DFT results

Crystal; Symmetry; Case; Method; Cleavage energy [J m⁻²]
1T-hafnium disulfide; P-3m1, trigonal; two-dimensional crystal, 4 ML; PBE+D3(BJ); 0.43
orthorhombic WMoTe4; Pmn2_1, orthorhombic; two-dimensional crystal, 2 ML; PBE+D3(BJ); 0.60
hexagonal boron nitride; P-6m2, hexagonal; two-dimensional crystal, 2 ML; LDA; 0.16
trigonal WSSe; P-3m1, trigonal; two-dimensional crystal, 2 ML; PBE+D3(BJ); 0.62